Compound, Space group, Method, Bulk modulus B [GPa]
Ba2SnTe3, No. 15, r²SCAN+rVV10, 32
Mo2Co3Ir3, No. 6, r²SCAN, 280